According to DFT (r2SCAN), the point defect W_Hf in Hf2CN (space group R-3m, rhombohedral) (1 in 14) has a N(E) within ~0.4 eV of EF of 0.195 states/eV per atom.